DFT results

- Si2H6* + Cl* → SiH3SiH2* + HCl* on Ni/Si-terminated NiSi(111) with 6.9 Cl/nm² precoverage, lateral cell area: 1.16 nm²: harmonic transition-state theory on optB88-vdW//rev-vdW-DF2 (remark: the same calculation in rev-vdW-DF2 missed its lab check on clean surfaces' barriers; the layer rearranges into a higher form than its reference, and a lower one may exist; the surface itself rearranges) log10 of the site-normalized forward rate constant in s⁻¹ at unit coverages, 200 °C -2.0, log10 of the site-normalized forward rate constant in s⁻¹ at unit coverages, 300 °C 0.5, log10 of the site-normalized forward rate constant in s⁻¹ at unit coverages, 400 °C 2.2
- the reaction Ru(CH2CHCH2)2(cod)* + O* → Ru(CH2CHCH2)(CH2CCH2)(cod)* + OH* on Ru(0001) precovered with 7.5 O per nm², 1.59 nm² cell, cod: 1,5-cyclooctadiene: harmonic transition-state theory on RPBE//rev-vdW-DF2 (remark: may be too fast, as any rise to the separated fragments isn't counted) log10 of the site-normalized forward rate constant in s⁻¹ at unit coverages, 200 °C -3.3, log10 of the site-normalized forward rate constant in s⁻¹ at unit coverages, 300 °C -0.5, log10 of the site-normalized forward rate constant in s⁻¹ at unit coverages, 400 °C 1.5
- reaction Hf(NH2)Cp2Cl* → Hf(NH2)Cp2* + Cl* on Hf/N-terminated HfN(100): harmonic transition-state theory on optB88-vdW//rev-vdW-DF2 (remark: the same calculation in rev-vdW-DF2 missed its lab check on barriers) base-10 logarithm of the forward reaction rate constant in s⁻¹ at 200 °C 10.0, base-10 logarithm of the forward reaction rate constant in s⁻¹ at 300 °C 10.5, base-10 logarithm of the forward reaction rate constant in s⁻¹ at 400 °C 10.8
- reaction Ir(hfac)(CO)2* → Ir(hfac)(CO)* + CO* on Ir(211) precovered with 5.5 CH3 per nm², 1.82 nm² cell, hfac: hexafluoroacetylacetonate: harmonic transition-state theory on r²SCAN+rVV10//rev-vdW-DF2 (remark: the same calculation in rev-vdW-DF2 missed its lab check on clean surfaces' barriers; the saddle has no imaginary mode on a rigid slab; may be too fast, as any rise to the separated fragments isn't counted) base-10 logarithm of the forward reaction rate constant in s⁻¹ at 200 °C 12.5, base-10 logarithm of the forward reaction rate constant in s⁻¹ at 300 °C 12.5, base-10 logarithm of the forward reaction rate constant in s⁻¹ at 400 °C 12.5, log₁₀ of the reaction probability per gas-surface collision at 300 °C, without blocking by the layer 0.0
- reaction Ru(cyclo[CCHCHCHCHCH])(chd)* → Ru(chd)* + cyclo[CCHCHCHCHCH]* on Al/Ru-terminated RuAl(110), chd: 1,3-cyclohexadiene: harmonic transition-state theory on r²SCAN+rVV10//rev-vdW-DF2 (remark: the same calculation in rev-vdW-DF2 missed its lab check on barriers; an adsorbate's ring lies on the surface, and has nearly left its metal; the slab's lower magnetic state isn't used) base-10 logarithm of the forward reaction rate constant in s⁻¹ at 200 °C -1.5, base-10 logarithm of the forward reaction rate constant in s⁻¹ at 300 °C 1.0, base-10 logarithm of the forward reaction rate constant in s⁻¹ at 400 °C 2.8
- Si3H8* + Cl* → SiH3SiH2SiH2* + HCl* on Co/Si-terminated CoSi(100) with 8.5 Cl/nm² precoverage, lateral cell area: 1.17 nm²: harmonic transition-state theory on RPBE//rev-vdW-DF2 (remark: the surface itself rearranges; it may split as it lands; the layer rearranges into a higher form than its reference, and a lower one may exist; the barrier may be too high, as the path starts above the reactants' lowest state) log10 of the site-normalized forward rate constant in s⁻¹ at unit coverages, 200 °C -19.1, log10 of the site-normalized forward rate constant in s⁻¹ at unit coverages, 300 °C -13.8, log10 of the site-normalized forward rate constant in s⁻¹ at unit coverages, 400 °C -10.1
- the reaction hfac* → CF3CCHC(CF3)O* + O* on Al/Cu-terminated θ-CuAl2(101), hfac: hexafluoroacetylacetonate: harmonic transition-state theory on r²SCAN+rVV10//rev-vdW-DF2 (remark: the same calculation in rev-vdW-DF2 missed its lab check on barriers; the surface itself rearranges; further bonds break past the saddle) base-10 logarithm of the forward reaction rate constant in s⁻¹ at 200 °C 8.0, base-10 logarithm of the forward reaction rate constant in s⁻¹ at 300 °C 8.9, base-10 logarithm of the forward reaction rate constant in s⁻¹ at 400 °C 9.5
- H transfer from adsorbed MoH2 to the Mo/Si-terminated tetragonal MoSi2(110) surface to give MoH* and H*: harmonic transition-state theory on r²SCAN+rVV10//rev-vdW-DF2 (remark: the same calculation in rev-vdW-DF2 missed its lab check on barriers) base-10 logarithm of the forward reaction rate constant in s⁻¹ at 200 °C 1.9, base-10 logarithm of the forward reaction rate constant in s⁻¹ at 300 °C 3.9, base-10 logarithm of the forward reaction rate constant in s⁻¹ at 400 °C 5.3, lg(k_rev/s⁻¹) at 300 °C, site-normalised, unit coverages 11.0
- the reaction CHCHCHCHCCHCH* → CHCHCCHCH* + C2H2* on Rh(100): harmonic transition-state theory on optB88-vdW//rev-vdW-DF2 (remark: the same calculation in rev-vdW-DF2 missed its lab check on barriers) base-10 logarithm of the forward reaction rate constant in s⁻¹ at 200 °C 4.4, base-10 logarithm of the forward reaction rate constant in s⁻¹ at 300 °C 6.1, base-10 logarithm of the forward reaction rate constant in s⁻¹ at 400 °C 7.2, lg(k_rev/s⁻¹) at 300 °C, site-normalised, unit coverages 1.3
- the reaction HI* → H* + I* on Mo(110) precovered with 2.7 CH2CHCH2 per nm², 1.12 nm² cell: harmonic transition-state theory on r²SCAN+rVV10//rev-vdW-DF2 (remark: the same calculation in rev-vdW-DF2 missed its lab check on clean surfaces' barriers) base-10 logarithm of the forward reaction rate constant in s⁻¹ at 200 °C 9.3, base-10 logarithm of the forward reaction rate constant in s⁻¹ at 300 °C 10.0, base-10 logarithm of the forward reaction rate constant in s⁻¹ at 400 °C 10.4, lg(k_rev/s⁻¹) at 300 °C, site-normalised, unit coverages -12.7
- surface reaction Al(C2H5)I2* → AlI2* + C2H5* over Al-terminated D0_23-ZrAl3(110): harmonic transition-state theory on r²SCAN+rVV10//rev-vdW-DF2 (remark: the same calculation in rev-vdW-DF2 missed its lab check on barriers; the saddle has no imaginary mode on a rigid slab) base-10 logarithm of the forward reaction rate constant in s⁻¹ at 200 °C 9.7, base-10 logarithm of the forward reaction rate constant in s⁻¹ at 300 °C 10.1, base-10 logarithm of the forward reaction rate constant in s⁻¹ at 400 °C 10.4, lg(k_rev/s⁻¹) at 300 °C, site-normalised, unit coverages 10.8, reactive sticking coefficient at 300 °C (log10) 0.0
- reaction RhCl(CO)2* → RhCl(CO)* + CO* on Si-terminated MnP-type RhSi(011) (axes b < a < c) precovered with 20.2 Rh per nm², lateral cell area: 1.58 nm²: harmonic transition-state theory on optB88-vdW//rev-vdW-DF2 (remark: the same calculation in rev-vdW-DF2 missed its lab check on clean surfaces' barriers; the surface itself rearranges; an adsorbed state may be short-lived; it may split as it lands; may be too fast, as any rise to the separated fragments isn't counted) base-10 logarithm of the forward reaction rate constant in s⁻¹ at 200 °C 11.1, base-10 logarithm of the forward reaction rate constant in s⁻¹ at 300 °C 11.4, base-10 logarithm of the forward reaction rate constant in s⁻¹ at 400 °C 11.6
- reaction Ni(Me-amd)* → Ni* + Me-amd* on Al-terminated NiAl(100), Me-amd: N,N'-dimethylacetamidinate: harmonic transition-state theory on RPBE//rev-vdW-DF2 (remark: an earlier saddle may be higher) base-10 logarithm of the forward reaction rate constant in s⁻¹ at 200 °C 8.2, base-10 logarithm of the forward reaction rate constant in s⁻¹ at 300 °C 9.1, base-10 logarithm of the forward reaction rate constant in s⁻¹ at 400 °C 9.8, lg(k_rev/s⁻¹) at 300 °C, site-normalised, unit coverages 5.6
- hydrogen transfer to the surface (SiH3Cl* → SiH2Cl* + H*) on Si-terminated C54-TiSi2(111) with an initial Br adatom density of 8.8 nm⁻², lateral cell area: 1.36 nm²: harmonic transition-state theory on rev-vdW-DF2 (remark: this method missed its lab check on clean surfaces' barriers; the surface itself rearranges; the layer rearranges into a lower form than its reference; the layer has a lower arrangement that the search missed; the barrier may be too high, as the path starts above the reactants' lowest state; counts from the reactant's rearranged layer; the top may be too high, as its layer is in a higher form than the reactant's; the search may have missed a lower arrangement of the layer; may include a further rebuilding of the surface; the layer is metastable) base-10 logarithm of the forward reaction rate constant in s⁻¹ at 200 °C -7.6, base-10 logarithm of the forward reaction rate constant in s⁻¹ at 300 °C -4.4, base-10 logarithm of the forward reaction rate constant in s⁻¹ at 400 °C -2.0